## *SiH(CH₃)₃ → *Si(CH₃)₃ + *H on Ru(0001) predosed with oxygen to 9.8 atoms nm⁻², in-plane cell area 1.02 nm²
harmonic transition-state theory on RPBE//rev-vdW-DF2 results
remark: any barrier to entering the layer is left out; may be too fast, as any rise to the separated fragments isn't counted
common logarithm of the reaction probability per surface collision from the gas phase at 300 °C, layer blocking not included: -6.7